Simulation summary

Crystal & System & Theory & Remark & Result \\
\hline
Mo(NH2)(CO)3* → Mo(CO)3* + NH2* on the Mo/N-terminated β-Mo2N(001) surface & - & harmonic transition-state theory on optB88-vdW//rev-vdW-DF2 & the same calculation in rev-vdW-DF2 missed its lab check on barriers & log10 of the forward rate constant in s⁻¹ at 200 °C 5.4; log10 of the forward rate constant in s⁻¹ at 300 °C 6.8; log10 of the forward rate constant in s⁻¹ at 400 °C 7.7; log10 of the reverse rate coefficient in s⁻¹ per surface site at 300 °C, for unit coverages of the reacting species 9.9 \\
low-density a-InGaZnO$_{4}$ model with ρ = 5.53 g·cm⁻³ & Zn atom (neighbours O at 2.01, 2.06, 2.11, 2.16 and 2.28 Å; nearest metal Zn at 2.91 Å; 5.28 Å from the defect) at an O vacancy holding one H (charge 0; as H on metal; the missing O was bonded to 1 In, 1 Ga and 2 Zn; nearest metals Ga at 1.9 Å, Zn at 2.0 Å, In at 2.2 Å, Zn at 2.7 Å and Ga at 3.5 Å) & r2SCAN & not checked against measurements; a learned potential made the glass; it may ionize in a larger cell; the isotropic part lacks core polarization; this form is never the stable one in HSE06 & isotropic HFCC of ⁶⁷Zn 28.7 MHz; zinc-67 principal hyperfine parameter A of smallest magnitude 27.7 MHz; ⁶⁷Zn hyperfine coupling A$_{yy}$ (intermediate-magnitude principal value) 28.2 MHz; principal ⁶⁷Zn HFCC (largest in magnitude) 30.3 MHz \\
the aqueous cleavage of the Si-Ge bond of SiH(GeH3)F-GeH3 (a cluster model of SiGe) by F⁻ & 3 further explicit waters, etchant at 1 mol/L, associative path & LC-ωPBE-D3(BJ)/SMD//B3LYP-D4 & this method missed its lab check & G$_{rel}$ of the reactant complex (RC) at 25 °C, with the infinitely separated reactants set to zero 34.0 kJ/mol; free energy of intermediate 1 (adduct) at 25 °C with respect to the separated reactants 9.9 kJ/mol; ΔG‡(TS2) with respect to the separated reactants for Si–Ge bond scission at 25 °C 64.4 kJ/mol; free energy of intermediate 2, with the bond cleaved and a new group on the centre, relative to the isolated reactants at 25 °C 59.5 kJ/mol; free energy of the third intermediate, with the bond cleaved and a new group attached to the centre, with respect to the isolated reactants at 25 °C 60.7 kJ/mol; Gibbs free energy of the fourth transition state (H transfer) relative to the separated reactants at 25 °C 55.1 kJ/mol \\
amorphous Si3N4 with 4.3 NH2 and 4.3 NH per nm² & reaction N-H* + AlCl3 → N-AlCl2* + HCl, 1.16 nm² cell, gas at 10 Pa & transition-state theory on rev-vdW-DF2//r2SCAN+rVV10 & not checked against measurements; its edge-sharing tetrahedra may be unusually reactive; one patch of a glass that a learned potential made; the adsorbed by-product has given its proton to another atom; the slab has a lower form & E$_{A}$ (Arrhenius) for volatile product desorption at 250 °C 0.77 eV; common logarithm of k$_{des}$ in s⁻¹ for the volatile product at 250 °C 9.0 \\